r2SCAN, with a core hole run on YCoGe₂ in Cmcm, element: Co finished: mean Co 2p3/2 BE (with core hole) = 777.83 eV, maximum Co 2p3/2 BE difference between sites = 0.00 eV